First-principles data

* polar orthorhombic (Pca21) ZrO2 with Pr on 6.25% of the cation sites and compensating vacancies on 1.56% of the O sites, stress-free, one quasi-random Zr30Pr2O63 cell: r²SCAN+rVV10 average bond length of Pr 2.366 Å